crystal & space group & functional & remark & theoretical bandgap [eV] & measured \\
\hline
rhombohedral SrHf(BO$_{3}$)$_{2}$ & R$\bar{3}$ & DFT-r2SCAN & - & 5.86 & - \\
orthorhombic KGeB$_{6}$ & Cmce & DFT-HSE06 & - & 0.00 & - \\
cubic PtSe$_{2}$ & Fd$\bar{3}$m & DFT-HSE06 & - & 1.34 & PtSe2 (1T, P-3m1): band gap 0.62 eV (film, bilayer, scanning tunneling spectroscopy) \\
orthorhombic HgGeSe$_{3}$ & C222$_{1}$ & an optimally tuned hybrid with spin-orbit coupling & - & 1.87 & - \\
Sm3Ni6Sb5 & P63/m & r²SCAN+rVV10 & 4f levels left out & 0.00 & - \\
tetragonal Ni$_{15}$Zn$_{4}$As & P4/mmm & DFT-r2SCAN & - & 0.00 & - \\
rhombohedral CdSb$_{2}$Te$_{4}$ & R$\bar{3}$m & DFT-HSE06 & - & 0.53 & - \\
monoclinic Sr$_{2}$YSb$_{3}$Te$_{8}$ & C2/m & DFT-HSE06 & - & 1.07 & - \\